DD-r²SCANH with spin-orbit coupling gives LiMgAlSe3 (#4) a calculated band gap of 4.73 eV.